crystal & case & method & remark & Ga 2p3/2 core-level binding energy (CLBE, from the surface's pre-adsorption vacuum level, aligned to one measured peak) [eV] \\
\hline
pristine β-Ga2O3(010) & surface Ga atom (bonded to 3 O, and to Cl of the adsorbate; 0.2 Å below the adsorbate-free surface's top heavy atom; one of 2 alike) beside reacted AlCl3 (split into AlCl2 (on Ga and O) and Cl (on Ga)), adsorbed at an areal density of 0.73/nm² & PBEsol ΔSCF on r²SCAN+rVV10 geometries & its lab check passed, but had no case like this; the surface is metastable, as it has a lower form; its calibration, in a metal, may not carry over; other products may be lower & 1123.06 \\